Calculated properties

1. Si(111), with one CH3 on each top Si atom, etch step (*Si)3Si(CH3) + H2O(g) + H2O(g) → (*Si)3Si(OH) + CH4(g) + H2O(g) (H2O replacing CH3, with a second H2O as the proton's relay), 1.15 nm² cell: r²SCAN+rVV10 barrier ZPE correction (referenced to the adsorbed initial state) -0.07 eV, transition-state ZPVE relative to that of the separated reactants 0.05 eV, ZPE contribution to E$_{coads}$ of both molecules before reaction 0.12 eV, ZPVE term in ΔE$_r$ (sep. reactants → sep. products) 0.00 eV
2. gas-phase reaction NbCl5(OH2) → NbCl5 + H2O: ωB97M-V//PBE0-D3(BJ) (remark: not checked against measurements) BDE_298 65.3 kJ/mol, reaction free energy at 298 K and 1 bar 27 kJ/mol, reaction free energy at 500 K and 1 bar 2 kJ/mol, reaction free energy at 700 K and 1 bar -22 kJ/mol
3. Si$_2$H$_6$ on amorphous Al$_2$O$_3$ (7.2 F per nm²), non-dissociative adsorption, θ = 0.90 nm⁻²: rev-vdW-DF2//r²SCAN+rVV10 (remark: not checked against measurements; one small patch, and a learned potential made the glass; the surface is metastable, as it has a lower form) binding energy to the surface (negative if bound) -0.54 eV
4. bare Cu(111), surface Cu atom (bonded to 9 Cu, and to P of the adsorbate; 0.1 Å above the adsorbate-free surface's top heavy atom) beside intact adsorbed PH3, coverage 1.14 per nm²: PBEsol ΔSCF on r²SCAN+rVV10 geometries (remark: its lab check passed, but had no case like this) Fermi-referenced Cu 2p3/2 XPS binding energy calibrated to a single measured peak 933.17 eV, Cu 2p3/2 CLS relative to the substrate component 0.36 eV
5. wurtzite AlN (space group P63mc), S on N's site, charge +1: PBEsol (partly with r²SCAN force constants) + T-matrix (remark: not checked against measurements; the defect's scattering is probably a little low; a weak resonance can come from the cell's size) resonance frequency for phonon scattering 4.7 THz
6. gaseous Co(allyl)(CO)⁺, cation of: (allyl)(carbonyl)cobalt: ωB97M-V//ωB97X-D3(BJ) (remark: spin-contaminated) multiplicity of the most stable spin state 2
7. iridium (space group Fm$\bar{3}$m), (335) facet, stepped surface with (111) terraces, unreconstructed: RPBE on rescaled PBEsol geometries (remark: not checked against measurements) E$_{surf}$ 2.4 J m-2
8. B-doped wurtzite Al$_{0.75}$Sc$_{0.25}$N with B on 8.33% of cation sites, film orientation (0001), biaxial strain +2%, one Al$_{32}$Sc$_{12}$B$_4$N$_{48}$ SQS, switching path: uniform, via layered hexagonal: r2SCAN meta-GGA (remark: the same calculation in r2SCAN+rVV10 missed its lab check; real films switch at far lower fields) intrinsic coercive field from the maximum slope of the switching path, forward 17.9 MV/cm, intrinsic coercive field from the maximum slope of the switching path, backward 18.7 MV/cm
9. fluorinated anatase TiO$_2$(101) carrying 10.3 F/nm², reaction TiCl2* + F* + HCl(g) → TiCl3* + HF(g) at a top Ti atom (originally bonded to 4 O and 2 F), lateral cell area of 1.16 nm²: RPBE//r²SCAN+rVV10 (remark: not checked against measurements; a state may be metastable) reaction energy for uptake of the ligand 0.92 eV
10. cubic diamond (carbon), NV center, lowest formation energy configuration for each q: HSE06 hybrid DFT Fermi level above E$_V$ at which the stable charge state changes between 0 and -1, for a hydrostatic volume change of -1.5% 2.601 eV, Fermi level above E$_V$ at which the stable charge state changes between 0 and -1, for a hydrostatic volume change of +1.5% 2.616 eV, thermodynamic transition level 0/-1 above the valence band edge for -2% biaxial strain on (001), in the most stable defect orientation 2.547 eV, thermodynamic transition level 0/-1 above the valence band edge for +2% biaxial strain on (001), in the most stable defect orientation 2.455 eV, (0/-1) charge transition level above the VBM at -1% strain under uniaxial stress along [110], most favorable defect orientation 2.585 eV, (0/-1) charge transition level above the VBM at +1% strain under uniaxial stress along [110], most favorable defect orientation 2.550 eV
11. reaction SeF⁺(g) → Se(g) + F⁺(g): ωB97M-V//ωB97X-D3(BJ) (remark: not checked against measurements) 0 K dissociation energy 11.07 eV
12. gaseous InH3(C2H4), name: (ethylene)trihydridoindium: PBE0-D3(BJ)//ωB97X-D3(BJ) (remark: not checked against measurements) vertical IE 9.80 eV, first adiabatic ionization energy (cation relaxes to a rearranged structure) 7.29 eV, adiabatic electron affinity (EA_a) 0.60 eV, vertical detachment energy (VDE) of the anion 1.81 eV